First-principles data

| formula | space group | method | incompressibility [GPa] |
|---|---|---|---|
| Ho-Au compound Ho2Au | Pnma, orthorhombic | r2SCAN meta-GGA | 70 |
| AgNi2AsO6 | R3 | r2SCAN+U | 180 |
| cubic antiperovskite Mn3AgN | - | r2SCAN meta-GGA | 133 |
| Dion–Jacobson layered perovskite CsBa2Nb3O10 | - | r2SCAN meta-GGA | 95 |
| RbPbIO6 | P6322, hexagonal | r2SCAN meta-GGA | 46 |
| SrMg2Al2N4 (strontium magnesium aluminum nitride) | Cm, monoclinic | r2SCAN meta-GGA | 138 |
| Sc-Hf-Al compound Sc4HfAl5 | P4/mmm, tetragonal | r2SCAN meta-GGA | 88 |
| ZrCrGe (zirconium chromium germanide) | P-62m, hexagonal | r2SCAN meta-GGA | 125 |